{"formula": "PdS2 on PtTe2", "xc": "r2SCAN+rVV10 with HSE06 band edges", "remark": "this method failed a lab check: barrier for holes", "VBO (PtTe2 relative to PdS2) [eV]": 1.63}
{"formula": "MoSe2 on PdSe2", "xc": "r2SCAN+rVV10 with HSE06 band edges", "remark": "this method failed a lab check: barrier for holes", "VBO (PdSe2 relative to MoSe2) [eV]": -0.328}
{"formula": "CdI2 on HfSSe", "xc": "r2SCAN+rVV10 with HSE06 band edges", "remark": "this method failed a lab check: barrier for holes", "VBO (HfSSe relative to CdI2) [eV]": 0.481}
{"formula": "monolayer GaS stacked on monolayer HfS2", "xc": "r2SCAN+rVV10 with HSE06 band edges", "remark": "this method failed a lab check: barrier for holes", "VBO (HfS2 relative to GaS) [eV]": -0.0453}
{"formula": "monolayer MoS2 stacked on monolayer MoSeTe", "xc": "r2SCAN+rVV10 with HSE06 band edges", "remark": "this method failed a lab check: barrier for holes", "VBO (MoSeTe relative to MoS2) [eV]": 1.16}
{"formula": "monolayer MgPSe3 stacked on monolayer PtTeSe", "xc": "r2SCAN+rVV10 with HSE06 band edges", "remark": "this method failed a lab check: barrier for holes", "VBO (PtTeSe relative to MgPSe3) [eV]": 1.02}
{"formula": "monolayer ZrS2 stacked on monolayer MoTeSe", "xc": "r2SCAN+rVV10 with HSE06 band edges", "remark": "this method failed a lab check: barrier for holes", "VBO (MoTeSe relative to ZrS2) [eV]": 1.13}
{"formula": "monolayer SnS2 stacked on monolayer WSe2", "xc": "r2SCAN+rVV10 with HSE06 band edges", "remark": "this method failed a lab check: barrier for holes", "VBO (WSe2 relative to SnS2) [eV]": 2.09}
{"formula": "BiI3 on WSi2N4", "xc": "r2SCAN+rVV10 with HSE06 band edges", "remark": "this method failed a lab check: barrier for holes", "VBO (WSi2N4 relative to BiI3) [eV]": 1.13}
{"formula": "monolayer ZrSSe stacked on monolayer phosphorene", "xc": "r2SCAN+rVV10 with HSE06 band edges", "remark": "this method failed a lab check: barrier for holes", "VBO (phosphorene relative to ZrSSe) [eV]": 0.859}
{"formula": "monolayer PtS2 stacked on monolayer MoSeS", "xc": "r2SCAN+rVV10 with HSE06 band edges", "remark": "this method failed a lab check: barrier for holes", "VBO (MoSeS relative to PtS2) [eV]": 0.595}
{"formula": "Mo0.5W0.5Se2 on MoSSe", "xc": "r2SCAN+rVV10 with HSE06 band edges", "remark": "this method failed a lab check: barrier for holes", "VBO (MoSSe relative to Mo0.5W0.5Se2) [eV]": -0.160}